Simulation summary

formula, space group, theory, theoretical smallest direct gap [eV], hole mass (harmonic mean over directions) [m_e]
AlTlAgCuS4, "I-4, no. 82", DFT-HSE06, 1.306, 0.538